Simulation summary

crystal	system	method	remark	activation barrier from the separately adsorbed reactants [eV]
the reaction N(CH3)2* + HCOOH* → HN(CH3)2* + HCOO* on Mo(321)	-	optB88-vdW//rev-vdW-DF2	the same calculation in rev-vdW-DF2 missed its lab check	1.05
Al(CH$_3$)$_3$(a) + RuOF$_4$(a) → Al(CH$_3$)$_3$F(a) + RuOF$_3$(a) on a Ru(0001) surface	-	r2SCAN+rVV10//rev-vdW-DF2	the same calculation in rev-vdW-DF2 missed its lab check; only an estimate, as no saddle converged; the top lies below the separated reactants or products	-0.43
the reaction Rh(hfac)* + H* → Rh* + Hhfac* on Rh(111)	Hhfac: hexafluoroacetylacetone (enol), hfac: hexafluoroacetylacetonate	rev-vdW-DF2	this method missed its lab check; the saddle is only one stage's, and another may be higher; DFT didn't follow the whole path	0.92